Formula, Symmetry, System, Functional, Result
orthorhombic AuLa₂Pt₃Si₄, "Amm2, No. 38", -, GGA-PBEsol, electronic density of states near the Fermi level (within about 0.4 eV) 0.398 states/eV per atom
trigonal MoS₃SeV, "P3m1, No. 156", -, PBE+D3(BJ), electronic density of states near the Fermi level (within about 0.4 eV) 0.267 states/eV per atom; spin polarization P close to the Fermi level -16.09 %; maximum local spin moment 0.731 μB
trigonal S₂Se₂TaW, "P3m1, No. 156", -, r²SCAN, electronic density of states near the Fermi level (within about 0.4 eV) 0.351 states/eV per atom
orthorhombic Ga₄In₂P₃Sb₃, "Pmm2, No. 25", -, r2SCAN+SOC, electronic density of states near the Fermi level (within about 0.4 eV) 0.029 states/eV per atom
GeSeSnTe₃, -, 2D sheet, r²SCAN, electronic density of states near the Fermi level (within about 0.4 eV) 0.425 states/eV per atom; alloy formation energy referenced to the corresponding SnGeSe₄ and SnGeTe₄ sheets 24.10 meV atom⁻¹
orthorhombic BTi, "Pnma, No. 62", "Hf_Ti center, dopant: Hf, 25%", GGA-PBE, electronic density of states near the Fermi level (within about 0.4 eV) 0.548 states/eV per atom
rhombohedral CoNiSi₄, "R3̄m, No. 166", -, WC, electronic density of states near the Fermi level (within about 0.4 eV) 0.192 states/eV per atom
TaWCN, Pmm2, "neutral Ta vacancy, 32-atom cell", GGA-PBE, electronic density of states near the Fermi level (within about 0.4 eV) 0.211 states/eV per atom